Computed values

With LDA (VWN)+SOC, we obtain for WAs2 in I4/mmm (remark: doubtful) a mean magnitude of the group velocity on the Fermi surface of 5.036 10⁵ m/s.
With PBEsol, we obtain for SbAlPAs in Pmm2 (remark: doubtful) a mean magnitude of the group velocity on the Fermi surface of 6.380 10⁵ m/s.